Computed values

Within r²SCAN+rVV10, ReAlSi [P4/nmm] is found to have an energy of formation of -0.5 eV per atom.
Within r²SCAN+rVV10, CdNb2Ti [P4mm] is found to have an energy of formation of 0.0 eV per atom.
MgGaBi3Te [P-3m1] was studied in rev-vdW-DF2, where its energy of formation equals -0.2 eV per atom.
Ni3PbBiS2 [R-3m] was studied in r2SCAN, where its energy of formation equals -0.3 eV per atom.
Within r2SCAN, AlCdSbTe [Pmm2] is found to have an energy of formation of -0.4 eV per atom.
Ti2Hf4ScC [P-3m1] was studied in r2SCAN, where its energy of formation equals -0.3 eV per atom.
Within r²SCAN+rVV10, ZrHg4Cl5 [Amm2] is found to have an energy of formation of -1.2 eV per atom.
RbSe [P63/m] was studied in r2SCAN, where its energy of formation equals -1.1 eV per atom.
PbHgNa2 [Fm-3m] was studied in r²SCAN+rVV10, where its energy of formation equals -0.2 eV per atom.
LiMgPdIn [F-43m] was studied in r2SCAN, where its energy of formation equals -0.6 eV per atom.
CuNaRb2S2 [C2/c] was studied in r2SCAN, where its energy of formation equals -1.0 eV per atom.
Within r2SCAN, RaCaRh2H6 [P4/mmm] is found to have an energy of formation of -0.5 eV per atom.
Within r2SCAN, GaSbP2O8 [P1] is found to have an energy of formation of -2.1 eV per atom.
Within r2SCAN, AuCuCs2S3 [Pmma] is found to have an energy of formation of -0.8 eV per atom.
Within r2SCAN, potassium isocyanate [Pnma] is found to have an energy of formation of -1.1 eV per atom.
Within r²SCAN+rVV10, InZnSbTe [Pmn21] is found to have an energy of formation of -0.3 eV per atom.
Al2ZnGeN4 [I-4] was studied in r²SCAN+rVV10, where its energy of formation equals -1.0 eV per atom.
Within r2SCAN, ScZn2KTe4 [C2/m] is found to have an energy of formation of -1.0 eV per atom.
SiO2H2F2 [P21/c] was studied in r²SCAN+rVV10, where its energy of formation equals -2.3 eV per atom.
Within r²SCAN+rVV10, Hg2Li2Te3 [I-4m2] is found to have an energy of formation of -0.5 eV per atom.
AcBaTe4 [P4mm] was studied in r²SCAN+rVV10, where its energy of formation equals -1.5 eV per atom.
Within HSE06+D3, CdI2-type stannic selenide is found to have an energy of formation of -0.4 eV per atom. Experiment gives it a formation enthalpy of -121.34 kJ/mol.
BaRa2F6 [P-3m1] was studied in r2SCAN, where its energy of formation equals -4.1 eV per atom.
rock salt zirconium monoboride [Fm-3m] was studied in r2SCAN, where its energy of formation equals -0.4 eV per atom.